{"compound": "Ba3TiTc2O9", "space_group": "P4/mmm", "method": "r2SCAN linear response, Monte Carlo", "Néel temperature by linear response [K]": 762}
{"compound": "CsFeTiO4", "space_group": "P321", "system": "transition: Néel", "method": "r2SCAN linear response, Monte Carlo", "Néel temperature by linear response [K]": 543}
{"compound": "Sr2NiO2Cl2", "space_group": "I4/mmm", "method": "r2SCAN linear response, Monte Carlo", "Néel temperature by linear response [K]": 175}
{"compound": "Ca3AgRuO6", "space_group": "R-3c", "system": "transition: Néel", "method": "r2SCAN linear response, Monte Carlo", "Néel temperature by linear response [K]": 61}